DFT results

When tantalum oxytriiodide [C2/m] (element: O) is calculated with the Bethe-Salpeter equation for an X-ray absorption spectrum (on r²SCAN's bands), the cross-section at the first peak of the O K edge by the Bethe-Salpeter equation is 3.02 Mb.
We ran DFT-r2SCAN on Ta9W [R-3m] and found that its formation energy is 0.0 eV/atom.